Simulation summary

According to MACE-MPA-0 (machine-learned potential), Ba₄O₃ (space group P-43m) has a polycrystalline longitudinal sound velocity of 2.852 km s⁻¹, a shear sound speed (polycrystalline) of 1.463 km s⁻¹ and a Debye temperature from elastic constants of 152.3 K.
At the PET-OMat-S (machine-learned potential) level, SrMgHfZrSb₄ (space group P-1) shows a K0 of 53 GPa.